Calculated properties

1. neutral loss of CHClI from rearranged gaseous CHClBrI⁺ yielding Br⁺: ωB97M-V//ωB97X-D3(BJ) (remark: not checked against measurements) dissociation energy at 0 K 4.60 eV
2. H_i in an a-Al₂O₃ stack with TiN(001) electrodes on both sides, electrode side of interface 2, 3.6 Å from the interface, 8.6×10¹³ /cm²: HSE06 hybrid DFT (remark: one site in one model; not checked against measurements) formation energy at the electrode's Fermi level (against H2 molecules) 2.35 eV
3. (N, F) co-doped BaTiO₃ perovskite (1 N and 1 F on O sites per 8 f.u.), most stable of the configurations tested, unstressed, monoclinic Cm: r2SCAN+rVV10 (remark: not checked against measurements) mean bond length of Ba 2.834 Å, shortest bond of Ba 2.746 Å, effective coordination number of Ba 11.9, largest displacement of Ba from its ideal site 0.11 Å, mean bond length of Ti 1.957 Å, shortest bond of Ti 1.836 Å
4. a-HfO₂ (6.7 OH/nm²), reaction O-H* + HfCp(NMe2)3 → O-Hf(C5H5)(NMe2)2* + HNMe2 (HfCp(NMe2)3 = (cyclopentadienyl)tris(dimethylamido)hafnium) at a full inhibitor layer of ethanethiol (bound by EtSH + OH* → C2H5S* + H2O; 3.3 per nm²), 1.19 nm² surface unit cell: HSE06-D3(BJ)//r2SCAN+rVV10 (remark: not checked against measurements; a surface atom is drawn up, over an unknown barrier; an unconfirmed saddle; one patch of a glass that a learned potential made) transition-state energy (relative to the separated reactants) -0.22 eV, activation barrier (from the adsorbed state) 0.79 eV, shift of the transition-state energy by the inhibitor (inhibited less uninhibited surface, each at its best site) 1.53 eV
5. aqueous [Ti(C2H3O2)(OH)3(H2O)], octahedral, singlet, ligand bound by 2 carboxyl O; ligand, in any protonation state: acetate: B3LYP-D4/C-PCM with 12 explicit outer waters mean bond length from Ti to the ligand's carboxyl O 2.212 Å, mean bond length from Ti to hydroxide 1.828 Å, mean bond length from Ti to water 2.149 Å, number of hydrogen bonds donated to the outer waters 5, number of hydrogen bonds accepted from the outer waters 5
6. Ru (ruthenium) [P6₃/mmc], vacancy-assisted copper migration, substituting for Ru, as a complex with a vacant Ru site: r2SCAN meta-GGA Bader charge of Cu (at the transition state) 0.02 e, magnetic moment of Cu (at the transition state) 0.02 μB, relaxation volume (at the transition state) -3.4 Å³, shortest Cu-Ru distance (at the transition state) 2.47 Å
7. an isolated pair of neutral B and Pt atoms, lowest electronic state found, classical scattering by the repulsive part of the potential, by centre-of-mass energy: scalar-relativistic MP2 (remark: not checked against measurements) momentum-transfer cross section (at 100 eV) 2.51 Å², momentum-transfer cross section (at 300 eV) 1.53 Å², momentum-transfer cross section (at 1000 eV) 0.741 Å², momentum-transfer cross section (at 3000 eV) 0.339 Å²
8. AlEt3 adsorbed on bare Si0.5Ge0.5(100), with buckled dimers (p(2×2)), coverage 0.82 per nm², reacted: split into AlC4H10 (on Ge) and C2H5 (on Si), 1 Al-C bond opened: ωB97M-V//r2SCAN+rVV10 (remark: the same calculation in r2SCAN+rVV10 missed its lab check; one random arrangement of the alloy; counts from the monomer, though the vapour can be largely dimers; other products may be lower) reactive adsorption energy from the gas (negative if exothermic) -2.94 eV
9. gaseous TiCl(OH)2, name: chlorodihydroxotitanium: ωB97M-V without VV10//ωB97X-D3(BJ) dipole moment 3.27 D
10. low-density amorphous InGaZnO₄ (5.24 g/cm³), Zn atom (bonded to 4 O; 2.57 Å from the defect) at interstitial H (charge +1; as a hydroxyl; nearest metals Ga at 2.3 Å, Zn at 2.6 Å, Zn at 2.8 Å, Ga at 3.3 Å and In at 3.5 Å): r2SCAN meta-GGA (remark: such values missed their lab check; a learned potential made the glass) quadrupole coupling C_Q of ⁶⁷Zn 13.0 MHz, field-gradient asymmetry η 0.64
11. amorphous SiO2 with 4.1 OH per nm², band of the rock of CH3 bonded to Si (mixed with the antisymmetric Si-C stretch of CH3 bonded to Si; the 2nd highest in wavenumber of 3 such; 2 modes per cell) at the reacting site after the step O-H* + SiMe3Cl → O-SiMe3* + HCl, 1.5 nm² cell: DFT (PBEsol) (remark: such values missed their lab check in r2SCAN+rVV10; one small patch, and a learned potential made the glass; the product may have lower forms) harmonic wavenumber (intensity-weighted mean) 734 cm-1
12. amorphous Si₃N₄ with 4.3 × 10¹⁴ F/cm² and 4.3 × 10¹⁴ NH/cm², etch step (*N)2SiF2 + HF(g) → (*N)SiF3 + *NH (HF breaking the Si-N back bond; once the site has reacted with 1 HF), at the Si atom initially bonded to two F (1.58, 1.58 Å) and two N (1.72, 1.74 Å), 1.72 Å bond cleaved, 1.16 nm² surface cell: RPBE//r2SCAN+rVV10 (remark: not checked against measurements; one patch of a glass that a learned potential made; one site of one small amorphous model; the surface is metastable, as it has a lower form) adsorption energy before reaction (negative if bound) -0.15 eV, reaction energy (from the separated reactants to the product, at the best site found) -1.20 eV